| crystal | symmetry | functional | result |
|---|---|---|---|
| RaCrN$_3$ | #11 | DFT (r2SCAN) | distance between nearest nitrogen atoms 1.29 Å; nearest-neighbour bond length d(Cr–N) 1.77 Å; nearest-neighbour bond length d(Ra–N) 2.90 Å |
| Sr2MnSn2O8 | C2/m | r2SCAN+U | magnetization M 0.00 Bohr magnetons per atom |
| C$_8$H$_{16}$CuF$_6$N$_4$O$_4$V | #13 | hybrid DFT (HSE06) | size of the largest magnetic moment inside any vanadium atomic sphere 0.78 μB; size of the largest magnetic moment inside any copper atomic sphere 0.73 μB |
| Sc4Sb2AsSe | P2/m | DFT (r2SCAN) | calculated E$_g$ 0.00 eV |